First-principles data

Q: What does r2SCAN+rVV10 give for a C atom (in C3H9Si; bonded to 3 H and Si; one of 2 alike) of the adsorbed product of the step SiMe3(NMe2) → SiMe3* + NMe2* on bare AlN(10-10) (coverage 1.08 per nm²) (remark: the product may have lower forms)?
A: The interatomic distance between bonded C and H atoms is 1.09 Å, the interatomic distance between bonded C and Si atoms is 1.87 Å and the height along the surface normal, measured from the adsorbate-free slab's topmost heavy atom is 2.9 Å.

Task: estimate the r2SCAN+rVV10 result for a C atom (in C10H25HfN2O; bonded to 3 H and C; one of 5 alike) of the adsorbed product of the step O-Hf(NEtMe)3* + tBuOH → O-Hf(NEtMe)2(OtBu)* + HNEtMe (earlier: Hf(NEtMe)4 binds at O-H and loses NEtMe as HNEtMe) on α-cristobalite SiO2(101) with 4.9 single silanols per nm² (coverage 0.61 per nm²) (remark: the product may have lower forms).
Answer: interatomic distance between bonded C and H atoms 1.09 Å, bond length d(C-C) 1.52 Å and height along the surface normal, measured from the adsorbate-free slab's topmost heavy atom 2.3 Å

Task: estimate the r2SCAN+rVV10 result for a C atom (bonded to H, N and C; one of 2 alike) of intact adsorbed pyridine on bare monoclinic HfO2(-111) (coverage 0.76 per nm²).
Answer: interatomic distance between bonded C and H atoms 1.09 Å, interatomic distance between bonded C and N atoms 1.34 Å, bond length d(C-C) 1.39 Å and height along the surface normal, measured from the adsorbate-free slab's topmost heavy atom 1.7 Å

Task: estimate the r2SCAN+rVV10 result for a C atom (bonded to 3 H and Si; one of 3 alike) of intact adsorbed SiMe3(OH) on bare RuAl(110) (coverage 1.00 per nm²).
Answer: interatomic distance between bonded C and H atoms 1.09 Å, interatomic distance between bonded C and Si atoms 1.86 Å and height along the surface normal, measured from the adsorbate-free slab's topmost heavy atom 5.2 Å

Q: What does r2SCAN+rVV10 give for a C atom (in C6H5CoO; bonded to H, 2 C and Co; one of 5 alike) of the adsorbed product of the step CoCp(CO)2 → Co(C5H5)(CO)* + CO* on clean Mo(110) (coverage 0.89 × 10¹⁴ cm⁻²) (remark: the product may have lower forms)?
A: The interatomic distance between bonded C and H atoms is 1.08 Å, the bond length d(C-C) is 1.42 Å, the interatomic distance between bonded C and Co atoms is 2.07 Å and the height along the surface normal, measured from the adsorbate-free slab's topmost heavy atom is 3.9 Å.

Task: estimate the r2SCAN+rVV10 result for a C atom (in C2H5; bonded to 2 H and C, and to Al of the surface) of reacted ZnEt2 (split into C2H5Zn (on O) and C2H5 (on Al)) on amorphous Al2O3 with 7.2 OH per nm² (coverage 0.45 per nm²) (remark: one small patch, and a learned potential made the glass; the surface is metastable, as it has a lower form; other products may be lower).
Answer: interatomic distance between bonded C and H atoms 1.10 Å, bond length d(C-C) 1.53 Å, carbon–aluminum bond distance to the surface 1.98 Å and height along the surface normal, measured from the adsorbate-free slab's topmost heavy atom 0.4 Å

Q: What does r2SCAN+rVV10 give for a C atom (bonded to H and 2 O) of intact adsorbed HCOOH on clean Ru(0001) (coverage 0.99 × 10¹⁴ cm⁻²) (remark: at best metastable, as a reacted form is lower)?
A: The interatomic distance between bonded C and H atoms is 1.09 Å, the shortest C–O bond is 1.23 Å, the maximum C–O bond length is 1.30 Å and the height along the surface normal, measured from the adsorbate-free slab's topmost heavy atom is 3.1 Å.

Task: estimate the r2SCAN+rVV10 result for a C atom (bonded to 3 H and C; one of 2 alike) of intact adsorbed AlMe2(OiPr) on amorphous InGaZnO4 surface at a coverage of 6.9 OH per nm² (coverage 0.86 × 10¹⁴ cm⁻²) (remark: one small patch, and a learned potential made the glass; the surface is metastable, as it has a lower form; a bond of the surface opens).
Answer: interatomic distance between bonded C and H atoms 1.09 Å, bond length d(C-C) 1.51 Å and height along the surface normal, measured from the adsorbate-free slab's topmost heavy atom 1.6 Å